Simulation summary

formula  space group  case  functional  remark  theoretical largest gap near E$_F$ [eV]  theoretical E$_{gap}$ (HOMO-LUMO) [eV]  experiment
Y3Sc3In2N8  R-3m  -  hybrid DFT (HSE06)  -  1.520  1.520  -
ZnAcPO  R$\bar{3}$m  neutral H interstitial (H$_{\mathrm{i}}$), cell size N$_{atoms}$ = 32  DFT (PBEsol)  -  0.623  0.000  -
As$_2$Se$_3$  C2/m  Ru replacing As (RuAs) (6-fold site), substitution level 1/12  DFT (r2SCAN)  doubtful: the moment doesn't fit the electron count, so bands are partly filled on this k-mesh  0.317  0.000  undoped As2Se3 (phase not stated): optical gap 1.78 eV (single crystal, 298 K, photon energy where absorption coefficient is 100 cm-1)
ZnCd$_3$S$_2$Se$_2$  Cmm2  Sb replacing Se (SbSe), substitution level 1/8  DFT (r2SCAN)  -  0.346  0.331  -